1. amorphous Si54Ca35La11 oxide: r2SCAN (remark: a learned potential made the glass) static dielectric constant 9.41
2. amorphous Se0.5As0.35Ge0.15: r2SCAN with HSE06's shift (remark: a learned potential made the glass) refractive index at 1550 nm 2.897
3. amorphous Ge40Si22Se38: r2SCAN with HSE06's shift (remark: a learned potential made the glass) refractive index at 1550 nm 3.416
4. amorphous Al0.52Si0.27Nb0.13Ta0.08O1.85: r2SCAN (remark: a learned potential made the glass) static dielectric constant 8.58
5. amorphous S0.56Se0.23Ge0.14As0.07: r2SCAN (remark: a learned potential made the glass) static dielectric constant 6.11
6. amorphous Hf0.62La0.38O1.81: r2SCAN+rVV10 (remark: a learned potential made the glass) density 8.075 g/cm³, Young's modulus 109 GPa, mean coordination of the cations 6.46, mean bond length 2.261 Å, formation energy -3.76 eV/atom
7. amorphous silicon yttrium aluminum oxynitride (Si0.56Y0.26Al0.18O1.317N0.309): r2SCAN (remark: a learned potential made the glass) formation energy -2.792 eV/atom
8. amorphous Al63Zr22Ti15 oxide: r2SCAN with HSE06's shift (remark: a learned potential made the glass) theoretical Tauc gap 4.43 eV, refractive index at 633 nm 1.926
9. amorphous Se0.61Ge0.21As0.09Te0.09: r2SCAN+rVV10 (remark: a learned potential made the glass) density 4.324 g/cm³, Young's modulus 14.7 GPa, mean coordination 2.51, mean bond length 2.420 Å, formation energy -0.122 eV/atom
10. amorphous aluminum silicon oxynitride (Al0.55Si0.45O1.089N0.424): r2SCAN (remark: a learned potential made the glass) static dielectric constant 7.54
11. amorphous S0.82As0.18: r2SCAN (remark: a learned potential made the glass) static dielectric constant 6.10
12. amorphous Sn58Zn30In12 oxide: r2SCAN (remark: a learned potential made the glass) static dielectric constant 15.7
13. amorphous Se0.39Te0.35Ge0.2Sn0.06: r2SCAN with HSE06's shift (remark: a learned potential made the glass; this method failed a lab check: Tauc gap, between like materials) theoretical Tauc gap 0.907 eV
14. amorphous Si0.82Mg0.18O1.82: r2SCAN+rVV10 (remark: a learned potential made the glass) density 2.373 g/cm³, Young's modulus 73.4 GPa, mean coordination of the cations 4.10, mean bond length 1.704 Å, formation energy -2.96 eV/atom
15. amorphous Se0.81Ga0.19: r2SCAN with HSE06's shift (remark: a learned potential made the glass) refractive index at 1550 nm 2.673
16. amorphous Al32Si30B22Ba16 oxide: r2SCAN+rVV10 (remark: a learned potential made the glass) density 3.032 g/cm³, Young's modulus 56.5 GPa, mean coordination of the cations 4.44, mean bond length 1.968 Å, formation energy -3.05 eV/atom